| compound | symmetry | functional | result |
|---|---|---|---|
| V6O11 | P-1 | r2SCAN+U | mean V Bader volume 7.3 Å³; mean O Bader volume 11.7 Å³ |
| ordered W₁.₅Mo₁.₅B₂ | Amm2 | r2SCAN | real permittivity ε′ at 633 nm -11; ε″(633 nm) 23 |